{"formula": "tetragonal Ca₂MgNBi", "sg": "P4/mmm, no. 123", "xc": "DFT-r2SCAN", "Voigt–Reuss–Hill shear modulus [GPa]": 53.80, "Hill Young's modulus EH [GPa]": 126.4, "elastic stiffness coefficient c11 [GPa]": 130.4, "elastic stiffness coefficient c12 [GPa]": 17.59, "elastic stiffness coefficient c13 [GPa]": 39.70, "elastic stiffness coefficient c33 [GPa]": 130.4}
{"formula": "cubic barium zirconium titanium oxide (Ba₂ZrTiO₆)", "sg": "Fm3̄m, no. 225", "xc": "OFR2", "V/N [Å³/atom]": 13.6}